{"formula": "Sc2S2Se", "sg": "Immm", "case": "+4.5% shear strain between [001] and [100]", "xc": "WC", "harmonic average of the effective mass of holes over crystal directions [m_0]": 0.335}
{"formula": "tetragonal AuRb2K3O2Te", "sg": "No. 115", "xc": "r2SCAN", "remark": "doubtful", "harmonic average of the effective mass of holes over crystal directions [m_0]": 2.091}